Calculated properties

Se₂Te₂TiZr [P3m1], external pressure of 3 GPa by PBEsol+DMFT -> highest long-lived on-site d-electron moment in the paramagnetic (PM) phase 0.078 Bohr magnetons, instantaneous d-shell moment (maximum over sites) 1.511 Bohr magnetons, effective mass enhancement 1.083
Ti4CrN4 [I4/m], +2.4% biaxial strain in the (001) plane by PBEsol+DMFT -> highest long-lived on-site d-electron moment in the paramagnetic (PM) phase 1.848 Bohr magnetons, instantaneous d-shell moment (maximum over sites) 2.619 Bohr magnetons, effective mass enhancement 2.559
HfFeNi6 [P4/mmm] by PBEsol+DMFT -> highest long-lived on-site d-electron moment in the paramagnetic (PM) phase 2.672 Bohr magnetons, instantaneous d-shell moment (maximum over sites) 2.849 Bohr magnetons
CoIr3Ge2 [P-6m2], at 8 GPa by PBEsol+DMFT -> highest long-lived on-site d-electron moment in the paramagnetic (PM) phase 0.220 Bohr magnetons, instantaneous d-shell moment (maximum over sites) 1.423 Bohr magnetons, effective mass enhancement 1.202
NdCo2Cd [Pmma] by PBEsol+DMFT -> highest long-lived on-site d-electron moment in the paramagnetic (PM) phase 0.746 Bohr magnetons, instantaneous d-shell moment (maximum over sites) 1.569 Bohr magnetons, effective mass enhancement 2.145
Co₄Ga₂MgTa [P4/mmm], ε_[110] = +1.5%, uniaxial by PBEsol+DMFT -> highest long-lived on-site d-electron moment in the paramagnetic (PM) phase 0.289 Bohr magnetons, instantaneous d-shell moment (maximum over sites) 1.400 Bohr magnetons, effective mass enhancement 1.579
BCoFe₂Mg [P4/mmm] by PBEsol+DMFT -> highest long-lived on-site d-electron moment in the paramagnetic (PM) phase 1.597 Bohr magnetons, instantaneous d-shell moment (maximum over sites) 2.168 Bohr magnetons, effective mass enhancement 3.857
Br₂I₄K₂Nb [I4/mmm] by PBEsol+DMFT -> highest long-lived on-site d-electron moment in the paramagnetic (PM) phase 0.990 Bohr magnetons, instantaneous d-shell moment (maximum over sites) 1.729 Bohr magnetons
CoCu2In4 [R-3m] by PBEsol+DMFT -> highest long-lived on-site d-electron moment in the paramagnetic (PM) phase 0.587 Bohr magnetons, instantaneous d-shell moment (maximum over sites) 1.469 Bohr magnetons, effective mass enhancement 1.725
CoFe₃N₄ [P4̄3m], (001)-plane biaxial strain: +1.5% by PBEsol+DMFT -> highest long-lived on-site d-electron moment in the paramagnetic (PM) phase 0.296 Bohr magnetons, instantaneous d-shell moment (maximum over sites) 1.856 Bohr magnetons, effective mass enhancement 1.441
HfMo₂N₄V [P3m1], (0001)-plane biaxial strain: +1% by PBEsol+DMFT -> highest long-lived on-site d-electron moment in the paramagnetic (PM) phase 0.607 Bohr magnetons, instantaneous d-shell moment (maximum over sites) 1.827 Bohr magnetons, effective mass enhancement 1.534
CuLa₂O₆Pd [R3̄], (0001) in-plane biaxial strain of +3%, no out-of-plane cell relaxation by PBEsol+DMFT -> highest long-lived on-site d-electron moment in the paramagnetic (PM) phase 0.838 Bohr magnetons, instantaneous d-shell moment (maximum over sites) 1.121 Bohr magnetons
H₆MgTi [R3̄] by PBEsol+DMFT -> highest long-lived on-site d-electron moment in the paramagnetic (PM) phase 0.114 Bohr magnetons, instantaneous d-shell moment (maximum over sites) 1.370 Bohr magnetons, effective mass enhancement 1.170
CrRh [Pmma] by PBEsol+DMFT -> highest long-lived on-site d-electron moment in the paramagnetic (PM) phase 0.566 Bohr magnetons, instantaneous d-shell moment (maximum over sites) 2.194 Bohr magnetons, effective mass enhancement 1.482
Cu₄FeHf [F4̄3m] by PBEsol+DMFT -> highest long-lived on-site d-electron moment in the paramagnetic (PM) phase 2.145 Bohr magnetons, instantaneous d-shell moment (maximum over sites) 2.467 Bohr magnetons
CaFeP₂Rh [F222], atomic ordering with I4̄m2 symmetry by PBEsol+DMFT -> highest long-lived on-site d-electron moment in the paramagnetic (PM) phase 0.456 Bohr magnetons, instantaneous d-shell moment (maximum over sites) 1.760 Bohr magnetons, effective mass enhancement 1.374